DFT results

DFT (PBEsol) predicts that the band of the bend of CH bonded to two C and Ir (the 2nd highest in wavenumber of 8 such; 2 modes per cell) at the reacting site after the step O-H* + Ir(EtCp)(cod) → O-Ir(cod)* + EtCpH (cod = 1,5-cyclooctadiene) on Q³ α-cristobalite SiO2(101) surface (4.9 SiOH nm⁻²) (lateral cell size 1.6 nm²) (remark: not checked against measurements; another conformer than in r2SCAN+rVV10; the product may have lower forms) has an IIR per cell (E ⊥ surface) of 0.0 km/mol.